DFT-r2SCAN run on ZnSnSb2 (space group I-42d), -2% uniaxial strain along [110] finished: length of lattice vector a = 6.250 Å, lattice parameter c = 12.79 Å, mass density = 5.687 g cm⁻³, mean distance to the closest neighbouring atom = 2.676 Å, minimum first-shell coordination distance d_min of Sb = 2.628 Å, longest center-to-vertex distance in the Sb coordination polyhedron = 2.833 Å; vs lab value: unstrained ZnSnSb2 (chalcopyrite, I-42d): a = 6.273, c = 12.546 Å (298 K), density 5.752 g/cm³ (X-ray)
PET-OMat-S (machine-learned potential) run on B3N2P (space group I-4m2) finished: incompressibility = 255 GPa